First-principles data

According to PBEsol, N on O's site in a stack of monoclinic HfO2(001) between TiN(111) electrodes (interface 1, 1.1 Å from the electrode's outermost plane, site bonded to 2 Hf and 1 Ti, 6.3×10¹³ /cm²) (remark: one site in one model; the defect moves or rebonds away from this site; the oxide holds a little charge at the Fermi level; only its sign was checked against measurements) has a shift of the electron barrier (positive if the effective work function rises) of -0.02 eV.